DFT results

Within PBEsol, an α-In2Se3-type monolayer of AlGaS2Se (S-Al-Se-Ga-S from the bottom) (the polar form is the one with its fourfold metal below, in the reversed form with its fourfold metal above, on the polar form's lattice) (remark: not checked against measurements) is found to have a valence band maximum relative to the vacuum above of -4.959 eV and a conduction band minimum relative to the vacuum above of -3.728 eV.
The recoil ejection of H from the surface of Si0.5Ge0.5(100), with OH on each dimer's Si and H on its Ge, on alternate sides of the row (kick along the outward normal to the H atom, which has 1 H-Ge bond to the surface and lies 0.64 Å below the highest atom, 1.22 nm² cell at 0 K) was studied in r2SCAN (remark: Bader's method divides the host's own bonds unreliably), where its mean Bader charge of the Ge bonded to it (before the kick) equals 0.19 e.
Within HSE06 on r²SCAN geometries, a Zn atom (neighbours O at 1.92, 1.99 and 2.03 Å; H at 1.71 Å; nearest metal Zn at 2.93 Å; 1.71 Å from the defect) at an O vacancy holding one H (charge 0; as H on metal; the missing O was bonded to 5 Zn; nearest metals Zn at 2.0 Å, Zn at 2.2 Å, Zn at 2.2 Å, Zn at 2.4 Å and Zn at 2.5 Å) in amorphous gallium-zinc oxide (1:5 Ga:Zn) (remark: a learned potential made the glass; it may ionize in a larger cell; this form is never the stable one in HSE06) is found to have a net s spin on the atom (in its PAW sphere) of 0.004 electrons, a net p spin on the atom (in its PAW sphere) of 0.006 electrons and a net d spin on the atom (in its PAW sphere) of 0.002 electrons.
Au on Zr's site in monoclinic ZrO2 (P21/c) (net spin 1 μB at charge 0 and 0 μB at charge -1) was studied in HSE06 (remark: one charge is never the lowest (negative U); from an extrapolated curve; such barriers missed their lab check, and real ones can be far lower), where its Marcus capture barrier (electron capture at charge 0) equals 1.44 eV.
The vacancy-hydrogen pair (V(Sb)–H(i)) in cubic gallium antimonide (in its lowest form at each charge) was studied in HSE06 (remark: not checked against measurements), where its relaxation volume (charge +2, Fermi level at the valence band top) equals 19.0 Å³, its relaxation volume (charge +2, Fermi level at the conduction band bottom) equals 67.9 Å³, its slope of the formation energy with tensile biaxial strain in the (001) plane (charge +2, Fermi level at the valence band top) equals -74 meV/%, its slope of the formation energy with tensile strain under uniaxial stress along [110] (charge +2, Fermi level at the valence band top, minimum over orientations) equals -39 meV/% and its slope of the formation energy with tensile strain under uniaxial stress along [110] (charge +2, Fermi level at the valence band top, maximum over orientations) equals -32 meV/%.
Within HSE06 ΔSCF on r²SCAN geometries, a Ga atom (neighbours O at 1.82, 1.85, 2.09 and 2.10 Å; H at 1.55 Å; nearest metal In at 3.20 Å; 1.55 Å from the defect) at an O vacancy holding one H (charge -1; as H on metal; the missing O was bonded to 1 In and 2 Ga; nearest metals Ga at 1.7 Å, Ga at 1.9 Å, In at 1.9 Å, In at 3.2 Å and In at 3.3 Å) in amorphous indium-gallium oxide (2:1 In:Ga) (remark: not checked against measurements; a learned potential made the glass; it may ionize in a larger cell; metals trap two of the electrons, and in HSE06 such forms are almost never as stable as charge +1; without the cell's charged background, about 0.2 eV higher per unit of positive charge) is found to have a core-level Ga 2p binding-energy shift (relative to its element's mean in the defect-free film) of -0.45 eV.
P on Si's site in ZrSiO4 (I41/amd) (charge 0, spin 1/2, about Cs symmetry, nucleus: Zr with 8 O at 2.19 to 2.33 Å, with the most spin) was studied in HSE06 (remark: hardly checked against measurements for such a metal; this charge is never the stable one; much of the isotropic part may be the PAW potential's error; the isotropic part is numerically unsure by about 3 MHz; the orbital term is left out, and may be large; the isotropic part lacks core polarization), where its isotropic ⁹¹Zr hyperfine coupling a equals 161 MHz.
BCl3 adsorbed on bare 4H-SiC(11-20) (coverage 0.93 per nm², intact) was studied in r²SCAN+rVV10 (remark: at best metastable, as a reacted form is lower in r2SCAN+rVV10), where its net Bader charge on the adsorbate equals -0.16 e and its vacuum level shift on adsorption equals -0.02 eV.